Calculated properties

According to r2SCAN on HSE06 geometries, the hydrogen-silicon pair (H(i)–Si(N)) in β-Si3N4 (charge +1, spin 1/2, on the N site with 3 Si at a mean 1.74 Å, about Cs symmetry, nucleus: N with 3 Si at 1.68 to 1.73 Å, 3.12 Å from the atom with the most spin) (remark: this charge is never the stable one; in a test radical the isotropic part was over 25% off the all-electron value) has an isotropic ¹⁴N hyperfine coupling a of 16.4 MHz and an axial ¹⁴N hyperfine coupling b (A∥ = a + 2b) of 2.23 MHz.

At the DD-PBE0 on HSE06 geometries level, Fe on Ga's site next to a vacancy of N in wurtzite GaN (P63mc) (charge +3, spin 5/2, about C3v symmetry, nucleus: N with 4 Ga at 1.99 to 2.08 Å and 1 Fe at 2.33 Å, 2.33 Å from the atom with the most spin) shows an isotropic ¹⁴N hyperfine coupling a of 5.35 MHz, an axial ¹⁴N hyperfine coupling b (A∥ = a + 2b) of 1.14 MHz, a quadrupole coupling eQVzz/h of ¹⁴N of 0.92 MHz and a net spin on the atom (in its Voronoi cell) of 0.126 electrons.

At the PBEsol on HSE06 geometries level, C on Al's site in wurtzite AlN (P63mc) (charge +2, spin 1/2, about Cs symmetry, nucleus: N with 4 Al at 1.87 to 1.91 Å, 2.89 Å from the atom with the most spin, mean of 2 alike) shows an isotropic ¹⁴N hyperfine coupling a of 2.34 MHz, an axial ¹⁴N hyperfine coupling b (A∥ = a + 2b) of 3.02 MHz, a quadrupole coupling eQVzz/h of ¹⁴N of 0.20 MHz and a net spin on the atom (in its Voronoi cell) of 0.056 electrons.